Calculated properties

Q: What does LAK give for the lead tin sulfide Pb3SnS4 (space group P4/mmm, #123) ((110) in-plane biaxial strain of +2.4%)?
A: The energy relative to the unstrained cell is 12.08 meV/atom and the mean in-plane stress, positive in tension is 2.736 GPa.

Q: What does PET-MAD-S 1.6 (machine-learned potential) give for the magnesium zinc oxide MgZn3O4 (space group Amm2, #38) ((010) in-plane biaxial strain of -3.6%)?
A: The energy relative to the unstrained cell is 21.63 meV/atom and the mean in-plane stress, positive in tension is -8.130 GPa.

Q: What does rigid-ion Morse (force field) give for SrAl2TiO6 (space group Imm2) (-3% biaxial strain in the (010) plane, other dimensions held)?
A: The energy relative to the unstrained cell is 27.79 meV/atom and the mean in-plane stress, positive in tension is -15.34 GPa.

Task: estimate the SevenNet-0 (machine-learned potential) result for Ge3Si5 (space group P-43m, #215) (ε_[110] = -2.25%, uniaxial).
Answer: energy relative to the unstrained cell 3.336 meV/atom and uniaxial stress, positive in tension -2.216 GPa

Task: estimate the GGA-PBEsol result for BiSeTeTl (space group R3m, #160) ((0001) in-plane biaxial strain of -3%).
Answer: energy relative to the unstrained cell 10.89 meV/atom and mean in-plane stress, positive in tension -1.857 GPa

Q: What does MACE-MPA-0 (machine-learned potential) give for rock-salt LiCl (space group Fm-3m) (+3% biaxial strain in the (110) plane)?
A: The energy relative to the unstrained cell is 7.405 meV/atom and the mean in-plane stress, positive in tension is 2.160 GPa.

Task: estimate the PET-OMat-S (machine-learned potential) result for a free-standing 2D crystal of hafnium tantalum selenide HfTaSe4 (uniaxial ΔL/L_0 = -1% along the in-plane direction orthogonal to a shortest lattice vector).
Answer: energy relative to the unstrained cell 0.818 meV/atom and uniaxial stress, positive in tension -0.715 N/m

Q: What does PET-OMat-S+D3(BJ) (machine-learned potential) give for the magnesium tin oxide MgSn2O3 (space group P21/m, #11) (+2.4% [010] uniaxial strain, lateral dimensions fixed)?
A: The energy relative to the unstrained cell is 3.495 meV/atom and the uniaxial stress, positive in tension is 2.633 GPa.